Computed values

r²SCAN run on amorphous phase of InGaZnO4 (3 K/ps quench), O atom (bonded to 2 In and 2 Zn; 3.80 Å from the defect) at an O vacancy holding two H (charge +2; as one H on metal and a hydroxyl; the missing O was bonded to 2 In, 1 Ga and 1 Zn; nearest metals Ga at 1.9 Å, Zn at 2.1 Å, In at 2.3 Å, In at 2.5 Å and Zn at 3.3 Å) (remark: such values missed their lab check; a learned potential made the glass) finished: nuclear quadrupole coupling constant C_Q of ¹⁷O = -2.99 MHz, asymmetry parameter η of the electric field gradient tensor = 0.33